{"formula": "amorphous Al2O3 with 7.2 OH per nm²", "case": "reaction [C2F3O2]* + MoO2Cl2 → Cl* + [C2F3O2]MoO2Cl* at a full inhibitor layer of CF3COOH (bound by CF3COOH + OH* → C2O2F3* + H2O; 3.6 per nm²), less one molecule per cell,, 1.11 nm² cell", "xc": "r2SCAN+rVV10", "remark": "one patch of a glass that a learned potential made; the slab has a lower form", "reacting Mo–O bond distance at the saddle point [Å]": 2.17, "reacting Cl–Al bond distance at the saddle point [Å]": 2.43, "reacting Mo–Cl bond distance at the saddle point [Å]": 2.63, "reacting O–Al bond distance at the saddle point [Å]": 2.64}
{"formula": "amorphous Si3N4 with 4.3 NH2 and 4.3 NH per nm²", "case": "reaction [CHO2]* + MoO2Cl2 → Cl* + [CHO2]MoO2Cl at a full inhibitor layer of HCOOH (bound by HCOOH + NH2* → CHO2* + NH3; 4.3 per nm²), less one molecule per cell,, 1.16 nm² cell", "xc": "r2SCAN+rVV10", "remark": "an unconfirmed saddle; one patch of a glass that a learned potential made; the slab has a lower form", "reacting Mo–O bond distance at the saddle point [Å]": 3.79, "reacting Cl–Si bond distance at the saddle point [Å]": 2.18, "reacting Mo–Cl bond distance at the saddle point [Å]": 2.89, "reacting O–Si bond distance at the saddle point [Å]": 2.42}
{"formula": "a-SiO2 (4.1 OH/nm²)", "case": "reaction MoF6 → MoF5* + F* at a full inhibitor layer of bis(dimethylamino)dimethylsilane (bound by SiMe2(NMe2)2 + H* → SiC4H12N* + C2H7N; 2.1 per nm²), in-plane cell area 1.45 nm²", "xc": "r2SCAN+rVV10", "remark": "one patch of a glass that a learned potential made; the slab has a lower form", "reacting Mo–O bond distance at the saddle point [Å]": 1.97, "reacting F–Si bond distance at the saddle point [Å]": 1.67, "reacting Mo–F bond distance at the saddle point [Å]": 2.20, "reacting O–Si bond distance at the saddle point [Å]": 2.33}